an O vacancy near the interface of monoclinic HfO2(001) on amorphous SiO2 (0.8 Å into the monoclinic HfO2 from interface 2) was studied in HISS (remark: one site in one model; one charge is only metastable; the same calculation in HSE06 missed its lab check), where its defect level (-1/-2) measured from the valence band edge of monoclinic HfO₂ equals 6.71 eV.